DFT results

AlBCO in P3m1, sheet, 1 layer by LDA (remark: doubtful: it includes the strain energy of another functional's geometry) => energy of formation -1.2 eV/atom
Ru₂PtNi in P4mm, tetragonal by r2SCAN (remark: doubtful: it includes the strain energy of another functional's geometry) => energy of formation 0.0 eV/atom
NiSi₂ (nickel disilicide) in Fm3̄m, cubic by PBEsol (remark: doubtful: it includes the strain energy of another functional's geometry) => energy of formation -0.4 eV/atom; vs experimental value: formation enthalpy -20.7 kcal/mol (CaF2 type)
Ga₄SeS₃ in Cm, monoclinic by r2SCAN+rVV10 (remark: doubtful: it includes the strain energy of another functional's geometry) => energy of formation -0.8 eV/atom
InAlS₃ in R32, rhombohedral by WC (remark: doubtful: it includes the strain energy of another functional's geometry) => energy of formation -1.0 eV/atom
Ca₂TiRuO₆ in P4/mmm, tetragonal by MACE-MPA-0 (machine-learned potential) => energy of formation -2.5 eV/atom
Ta₂Sn₄S₁₀TeSe, nanosheet by PBE (remark: doubtful: it includes the strain energy of another functional's geometry) => energy of formation -0.5 eV/atom
Fe5Ni2 in C2/m by PBEsol => energy of formation 0.1 eV/atom
Si₅GeN₈ in R3̄m, rhombohedral by WC (remark: doubtful: it includes the strain energy of another functional's geometry) => energy of formation -1.0 eV/atom
rock-salt scandium mononitride in Fm3̄m, cubic by PBE => energy of formation -1.9 eV/atom; vs experimental value: formation enthalpy -68 kcal/mol (298 K)
Cd₄HgTe₂Se₃ in Cm, monoclinic by r2SCAN => energy of formation -0.6 eV/atom
Ga₅P₄Sb in Imm2, orthorhombic by PBEsol (remark: doubtful: it includes the strain energy of another functional's geometry) => energy of formation -0.3 eV/atom
Fe3Co2Ni7 in P2/m by MACE-MPA-0 (machine-learned potential) => energy of formation -0.1 eV/atom
beta-gallium(II) selenide, nanosheet, layer number N = 1 by r2SCAN (remark: doubtful: it includes the strain energy of another functional's geometry) => energy of formation -0.7 eV/atom
Li4H8O4I3Cl in Pm by PBEsol => energy of formation -1.3 eV/atom
AuInSe₂ in R3m, rhombohedral by PET-OMAD-S (machine-learned potential) => energy of formation -0.2 eV/atom